Simulation summary

Ca2ZrSi4O12(001) [P21/m, no. 11], outermost layer 2 O, subsurface 2 Zr, from the bulk band edges
functional: r²SCAN
IP: 7.64 eV

Ca4GaNbO8(10-1) [P21/c, no. 14], outermost layer Ca, subsurface O, from the bulk band edges
functional: r²SCAN
IP: 5.11 eV